DFT results

We ran ωB97X-D3(BJ) on gaseous TeS2 (name: tellurium disulfide) and found that its harmonic vibrational frequency of mode 1 of 3 (ascending order) is 164 cm^-1, its harmonic vibrational frequency of mode 2 of 3 (ascending order) is 436 cm^-1 and its harmonic vibrational frequency of mode 3 of 3 (ascending order) is 497 cm^-1.
When Al-substituted anatase TiO2 with 2 Al on the Ti sublattice and 1 vacancy on the O sublattice per 16 f.u. (stress-free P2/m cell, most stable atomic arrangement found, axes from the ideal anatase unit cell (a ≤ b)) is calculated with DFT (LDA) (remark: the same calculation in PBEsol on the r2SCAN+rVV10 structure missed its lab check; its symmetry isn't settled), the a-axis high-frequency permittivity ε_∞ is 6.14, the electronic dielectric constant ε_∞ along b is 5.95 and the high-frequency relative permittivity parallel to the c axis is 5.72.
When the etch step (*Ge)(*GeH)(*Si)Si(OH) + HF(g) + H2O(g) → (*Ge)(*GeH)(*Si)SiF + H2O(g) + H2O(g) (HF replacing OH, with H2O as the proton's relay) on Si0.5Ge0.5(100) surface with OH on the Si atom and H on the Ge atom of every dimer, on alternating sides of the dimer row (reacting Si initially bonded to O (1.66 Å), Si (2.36 Å), Ge (2.40 Å) and Ge (2.47 Å), breaking the 1.66 Å bond, cell area 1.22 nm²) is calculated with r2SCAN+rVV10 (remark: one random arrangement of the alloy), the ZPE correction to the coadsorption energy of both molecules before reaction is 0.21 eV and the zero-point correction ΔE_ZPE to the energy of reaction from isolated reactants to isolated products is 0.03 eV.
We ran DFT (r2SCAN) on Ti on Si's site in beta-Si3N4 (P63/m) (in its lowest form at each charge) (remark: the supercell may bias an open shell's anisotropy; not checked against measurements) and found that its lowest eigenvalue of the elastic dipole tensor in charge state -1, with the Fermi level at the VBM (positive for lattice expansion) is 9.3 eV, its intermediate principal value of the elastic dipole tensor (positive = expansive) for charge state -1, Fermi level at the VBM is 16.0 eV and its P_1 in the -1 charge state for E_F = E_v (elastic dipole principal values ordered P_1 ≥ P_2 ≥ P_3, positive for dilatation of the crystal) is 21.5 eV.
When a Cl atom (bonded to Al; one of 3 alike) of intact adsorbed AlCl3 on dehydrated amorphous SiO2 with strained, exposed Si sites and 1.4 free OH/nm² (areal coverage of 0.69 per square nanometer) is calculated with r2SCAN+rVV10 (remark: one small patch, and a learned potential made the glass; the surface is metastable, as it has a lower form; at best metastable, as a reacted form is lower), the bond length d(Cl-Al) is 2.11 Å and the height along the surface normal, measured from the adsorbate-free slab's topmost heavy atom is -1.4 Å.
When a Zn_i center in cubic diamond (C) (charge state -1, 1 unpaired electron, free-carrier scattering neglected, defect concentration 1 × 10²⁰ cm⁻³) is calculated with HSE06 (partly with r2SCAN force constants) + T-matrix and Boltzmann transport (remark: the same calculation in r2SCAN missed its lab check on dopants that give free carriers; leaves out scattering by the defect's spin or reorientation; from a small supercell, whose images affect the defect strongly), the κ_L at 200 K is 859 W/m-K, the κ_L at 400 K is 420 W/m-K and the κ_L at 600 K is 372 W/m-K.
When a Cr_i center in rutile GeO2 (P42/mnm, No. 136) is calculated with hybrid DFT (HSE06) (remark: this charge state isn't settled), the distance between Cr and its nearest neighbor O in the +3 charge state is 1.85 Å and the distance between Cr and its nearest neighbor O in the +2 charge state is 1.85 Å.
We ran LAK on r2SCAN geometries on an O atom (bonded to 1 Ga and 2 Zn at 1.86 to 1.98 Å) in InGaZnO4 (amorphous) (defect-free quenched configuration #6) (remark: such values missed their lab check; a learned potential made the glass) and found that its ¹⁷O quadrupolar coupling constant C_Q is -3.00 MHz.
We ran a collision-limit estimate on CCSD(T)//PBE0-D3(BJ) on the gas-phase reaction Se(iBu)Cl → SeCl + iBu (remark: not checked against measurements) and found that its log10 of the upper limit to the high-pressure-limit rate constant (s⁻¹) at 200 °C is -10.3, its log10 of the upper limit to the high-pressure-limit rate constant (s⁻¹) at 300 °C is -5.2 and its log10 of the upper limit to the high-pressure-limit rate constant (s⁻¹) at 400 °C is -1.6.
We ran scalar-relativistic MP2 on an isolated pair of neutral Si and Sb atoms (lowest electronic state found, relative to the separate atoms) (remark: not checked against measurements) and found that its interatomic potential at 2.2 Å is -2.622 eV.
We ran RPBE ΔSCF on r2SCAN+rVV10 geometries on a C atom (in C2H5Zn; bonded to 3 H and C) of reacted ZnEt2 (split into C2H5Zn (on Ir) and C2H5 (on Ir)) on O-covered Ir(111) (0.25 ML, fcc sites, 2×2) (areal coverage of 0.98 per square nanometer) (remark: its lab check passed, but had no case like this; other products may be lower) and found that its binding energy of the C 1s photoemission line (zero at the Fermi level, calibrated using one measured line) is 283.75 eV.
When the gas-phase dissociative electron attachment e⁻ + AlF2Br → AlFBr⁻ + F is calculated with PBE0-D3(BJ)//ωB97X-D3(BJ) (remark: not checked against measurements), the minimum energy thermochemically required for the reaction at 0 K is 4.12 eV.